Rb5AuO2Te [P4/mmm] | DFT (PBEsol) | average electron effective mass: 0.92 mₑ
CaZn [Pm-3m], (101) surface, 10.2 Å film | hybrid DFT (HSE06) | E_vac − EF: 3.1 eV
Zn8Mg12SrBa [#187] | PET-OMAD-S (machine-learned potential) | elastic Debye temperature θD: 314.3 K
MgZnSn2As4 [I-4], Pb substituting for Sn (site 1 of 2), 1 in 10 | DD-PBE0 | calculated largest gap near EF: 0.536 eV | calculated ε(lowest unoccupied) − ε(highest occupied): 0.536 eV
Na3Ca2TaO6 [Fddd], N substituting for O (site 1 of 2), 1 in 12 | DFT (PBEsol) | substitution energy E_sub: 5.6 eV
Co3Mn2Ge [#164] | DFT (PBEsol) | magnetic moment per atom: 1.5 Bohr magnetons per atom
Bi2CuPd9 [#123], lead substituting for bismuth, 1-in-4 replacement | DFT (r2SCAN) | substitution energy E_sub: -0.1 eV
IrRu2O6 [#164] | DFT (r2SCAN) | mean atomic volume: 9 Å³ per atom
Sb2Te5 [#12], nanosheet, 1-layer | r2SCAN+D3(BJ) | electron affinity: 4.1 eV
AlGa2BN4 [#111], neutral gallium vacancy, 32-atom supercell | DFT (PBEsol) | net μ_spin per cell: 3 μ_B | largest single-site spin moment (m_max): 0.401 μ_B
Ca6AlFeO2 [Fm-3m] | LDA+U (remark: doubtful) | magnetic moment per atom: 0.3 Bohr magnetons per atom
InB3N4 [#156] | TASK | calculated largest gap near EF: 0.296 eV | calculated ε(lowest unoccupied) − ε(highest occupied): 0.289 eV
TiBaO3 [#12], neutral hydrogen interstitial, pure-element reservoirs, 30-atom supercell | DFT (PBEsol) | defect formation energy: 0.6 eV
CuPd2Zr [#59] | MACE-MPA-0 (machine-learned potential) | Hill shear modulus: 57.72 GPa | VRH-averaged elastic modulus E: 153.8 GPa | isotropic Poisson ratio (VRH): 0.332 | polycrystalline longitudinal sound velocity: 4.912 km/s | vt (polycrystal): 2.463 km/s | elastic Debye temperature θD: 326.1 K
Ir3AgLa2Ge4 [#21], neutral lanthanum interstitial, 30-atom supercell | DFT (r2SCAN) | maximum change in position of a host atom: 2.284 Å
V4AuAsN2 [P-6m2] | DFT (r2SCAN) | cell length a: 3.021 Å | cell length c: 12.08 Å | volumetric mass density: 8.762 g/cm^3 | average nearest-neighbor distance: 2.169 Å | minimum interatomic distance: 1.980 Å